Simulation summary

Calculations on a surface Zn atom (bonded to 3 O, and to N of the adsorbate; 1.7 Å below the adsorbate-free surface's top heavy atom) beside intact adsorbed aniline on clean amorphous InGaZnO4 (adsorbed at an areal density of 0.86/nm²) with r²SCAN ΔSCF on r²SCAN+rVV10 geometries (remark: its lab check passed, but had no case like this; one small patch, and a learned potential made the glass) yield a Zn 2p3/2 binding energy shift relative to the substrate peak of 0.28 eV, a Zn 2p3/2 XPS shift due to initial-state effects, measured from the substrate's own peak of 0.24 eV and a relaxation contribution to the Zn 2p3/2 chemical shift with respect to the substrate peak of 0.04 eV.